DFT results

WC-type ruthenium monoboride, +2.4% biaxial strain parallel to (11-20) by rev-vdW-DF2 => mean atomic volume 10.5 A^3/atom
Pd2Ag2Ga (Fmmm) by DFT-PBEsol => mean atomic volume 15.2 A^3/atom
CdCu2O2Se2Sr2 (I4/mmm, no. 139) by MACE-MPA-0 (machine-learned potential) => mean atomic volume 18.6 A^3/atom
Ga4PAs2Sb (R3m) by DFT-r2SCAN => mean atomic volume 23.6 A^3/atom
Cd2GeTe4 (I-4, no. 82) by DFT-HSE06 => mean atomic volume 33.8 A^3/atom
Ga2AsSb (Cm), +3% uniaxial strain along [100] by r2SCAN+D4 => mean atomic volume 25.8 A^3/atom
AlCTa2 (R-3m, no. 166) by DFT-HSE06 => mean atomic volume 14.5 A^3/atom
NaPS2 (R3m, no. 160) by DFT-HSE06 => mean atomic volume 18.4 A^3/atom